Simulation summary

HSEsol gives HgLu4MgS8 (space group No. 216) (remark: doubtful: it includes the strain energy of another functional's geometry) an energy relative to the composition-weighted average of Lu2HgS4 and Lu2MgS4 in their Fd-3m forms of 0.404 meV per atom.